DFT results

* Al$_{3}$Sc in Pm$\bar{3}$m, isolated [111] nanowire with a diameter of 2.15 nm, made, wire stoichiometry Al$_{113}$Sc$_{38}$, 151 atoms in the 1D unit cell, temperature 300 K, axial current flow: PBEsol on rescaled r2SCAN geometries (remark: not checked against measurements; the k-mesh may miscount a channel) ballistic conductance at E − E$_{F}$ = -0.2 eV 9.02 G₀, ballistic conductance at E − E$_{F}$ = -0.1 eV 8.28 G₀, ballistic conductance at E − E$_{F}$ = +0.1 eV 8.19 G₀, ballistic conductance at E − E$_{F}$ = +0.2 eV 8.12 G₀
* A-type La$_{2}$O$_{3}$, ($\mathrm{Ge_{La}}$–$\mathrm{Va_{La}}$) defect complex, charge -1, spin 1/2, about C1 symmetry, nucleus: O with 1 Ge at 1.76 Å and 3 La at 2.56 to 2.95 Å, 2.66 Å from the atom with the most spin: r2SCAN on HSE06 geometries (remark: this charge is never the stable one) quadrupolar coupling constant χ of oxygen-17 -5.30 MHz, net unpaired spin inside the atomic Voronoi polyhedron 0.104 electrons
* monoclinic P21/c polymorph of ZrO$_{2}$ doped with aluminum (12.5% of metal sites, each cation plane normal to the polar phase's b axis filled before the adjacent one is started) and compensated by oxygen vacancies (3.12% of oxygen sites), relaxed lattice, Zr$_{28}$Al$_{4}$O$_{62}$ simulation cell: HSE06 on r2SCAN+rVV10 geometries (remark: not checked against measurements; the monoclinic phase is strongly distorted) computed band-gap energy (counting any defect levels) 5.38 eV
* clean CoSi$_{2}$(111) with the surface stacking sequence Si/Co/Si, Ga atom (in Cl2Ga; bonded to 2 Cl, and to Co and Si of the surface) of reacted GaCl3 (split into Cl2Ga (on Co and Si) and Cl (on Co and Si)), surface coverage 0.91 nm⁻²: r2SCAN on r2SCAN+rVV10 geometries (remark: other products may be lower) Bader atomic charge q(Ga) in the electronic ground state 0.92 e, Bader atomic charge q(Ga) in the core-hole final state, hole charge counted 0.86 e, Bader electrons gained by the adsorbate upon core-hole creation (overestimates the charge transfer) 0.99
* amorphous Ga-Zn-O with Ga:Zn = 5:1, O atom (bonded to 3 Ga and 1 Zn; to 3 Ga without the defect; 2.70 Å from the defect) at an O vacancy holding one H (charge -1; as H on metal; the missing O was bonded to 2 Ga and 1 Zn; nearest metals Ga at 1.4 Å, Ga at 1.8 Å, Zn at 2.8 Å, Ga at 3.2 Å and Ga at 3.3 Å): r2SCAN meta-GGA (remark: not checked against measurements; a learned potential made the glass; metals trap two of the electrons; without the cell's charged background, about 0.2 eV higher per unit of positive charge; with the core hole its sign may differ) initial-state O 1s core-level binding energy shift relative to the O average in the defect-free film 0.01 eV, defect-induced initial-state shift in the O 1s binding energy of the same atom 0.35 eV
* freestanding (101)-oriented ZrO$_{2}$ thin film 8 cation layers thick, cut from the ferroelectric orthorhombic Pca2_1 phase, polarization along c, NH substituted for O on both surfaces, 3 per surface per 37 Å² cell: r2SCAN+rVV10 (remark: not checked against measurements; it may have no barrier to the lower form; only metastable) mean bond distance to the cations for 3-coordinate NH on the positively polarised face 2.23 Å, mean Bader charge of μ_3-NH on the face at the positive end of the polarization -1.19 e, mean bond distance to the cations for 2-coordinate NH$_{2}$ on the positively polarised face 2.35 Å, mean Bader charge of μ_2-NH$_{2}$ on the face at the positive end of the polarization -0.68 e, ⟨M–O⟩ bond length of 2-coordinated O at the positive polar (P⁺) termination 2.00 Å, average Bader charge of 2-fold coordinated O on the positive polar surface -1.26 e
* O interstitial defect in the vicinity of the orthorhombic Hf$_{0.5}$Zr$_{0.5}$O$_{2}$(100)/a-SiO$_{2}$ interface, amorphous SiO$_{2}$ layer, 1.0 Å away from interface 2, bonded to 1 oxygen when the charge is +2, and to 1 hafnium and 1 silicon when it is -2: HSE06 hybrid DFT (remark: one site in one model; shallow levels aren't counted; includes a wider rearrangement of the stack; the defect moves or rebonds away from this site; its depth differs with its charge) thermodynamically stable charge state at E$_{F}$ = E$_{VBM}$ of orthorhombic Hf$_{0.5}$Zr$_{0.5}$O$_{2}$ 2 e, stable charge state with the Fermi level at the CBM of orthorhombic Hf$_{0.5}$Zr$_{0.5}$O$_{2}$ -2 e
* adsorbate-free In$_{2}$O$_{3}$(111) in the bixbyite structure, C atom (bonded to H, 2 C and Hf; one of 5 alike) of intact adsorbed HfCp(NMe2)3, surface coverage 0.56 nm⁻²: HSE06 ΔSCF on r2SCAN+rVV10 geometries (remark: not checked against measurements; at best metastable, as a reacted form is lower) C 1s binding energy shift relative to C bonded to H, 2 C and Hf in gas-phase HfCp(NMe2)3 0.01 eV
* gas-phase reaction W(CO)5(NMe3) → W(CO)4(NMe3) + CO: a collision-limit estimate on PBE0-D3(BJ) (remark: not checked against measurements) upper bound on log10(k∞/s⁻¹) at 200 °C -1.5, upper bound on log10(k∞/s⁻¹) at 300 °C 2.0, upper bound on log10(k∞/s⁻¹) at 400 °C 4.4
* amorphous In-Zn-O with In:Zn = 1:1, O atom (bonded to 2 In and 2 Zn; 3.02 Å from the defect) at an O vacancy with one H 4.6 Å away (charge -1; as H on metal; the missing O was bonded to 3 In and 1 Zn; the metals nearest to the vacant site are In at 1.7 Å, In at 2.3 Å, In at 2.5 Å, In at 2.5 Å and Zn at 3.5 Å): LAK on r2SCAN geometries (remark: such values missed their lab check; a learned potential made the glass; it may ionize in a larger cell; metals trap two of the electrons, and in HSE06 such forms are almost never as stable as charge +1) electric quadrupole coupling constant C_Q of the O-17 nucleus 5.97 MHz
* the third transition state in the aqueous cleavage of the Si-O bond of Si(OSiH3)(OH)2-OSiH3 (a cluster model of SiO2) by HF2⁻, 6 further explicit waters, etchant at 1 mol/L, associative path; at this point: Si-O breaks: B3LYP-D4/C-PCM distance between the central Si and the leaving O 2.236 Å, imag. freq. (abs. value) 118 cm⁻¹
* SrTiO$_{3}$ in Pm$\bar{3}$m, cleavage along the (111) plane, cubic perovskite, one atomic plane's atoms partitioned between the two cleaved sides, outermost O on one side and Sr plus O on the other: HSE06 on r2SCAN geometries (remark: not checked against measurements; in r2SCAN the structure is unstable, or nearly so, even before it's strained; may depend on the slab's thickness) relaxed cleavage energy (sum over both faces, 1×1 cell) 3.01 J/m^2
* BeO with 8.33% cation-site Mg doping in the layered-hexagonal (h-BN-type) phase, layers held planar, stress-free, Be$_{44}$Mg$_{4}$O$_{48}$ SQS supercell, one configuration: r2SCAN+rVV10 cell volume per cation 16.16 Å3, ratio of lattice constants c/a 1.803
* zinc-blende SiGe in F-43m, Co on Si's site, an ordered alloy, charge -1, spin 1, about Cs symmetry, nucleus: Si with 4 Ge at 2.41 to 2.42 Å, 3.9 Å from the atom with the most spin, mean of 2 alike: HSE06 hybrid DFT net unpaired spin inside the atomic Voronoi polyhedron -0.014 electrons, integrated s spin density inside the atomic PAW sphere 0.001 electrons, N$_{p}$↑ − N$_{p}$↓ in the atom's PAW sphere -0.004 electrons, integrated d spin density inside the atomic PAW sphere -0.001 electrons
* amorphous HfF$_{4}$ model, reaction Hf* + 4 F* + 4 Ga(NMe2)3(g) → Hf vacancy + Hf(NMe2)4(g) + 4 GaF(NMe2)2(g) at a top Hf atom (originally bonded to 6 F), 1.39 nm² surface cell: RPBE//r2SCAN+rVV10 (remark: r2SCAN+rVV10 missed its lab check on which materials etch; one site of one small amorphous model) energy of the overall reaction per atom removed 2.28 eV
* bare Ir(111), ordered monolayer of the carboxylic acid C12H24O2 (R-COOH → RCOO* + ½ H2, R = undecyl), 5.24 molecules per nm², 1 per cell: r2SCAN+rVV10 on rev-vdW-DF2 geometries (remark: not checked against measurements) Φ$_{bare}$ 5.64 eV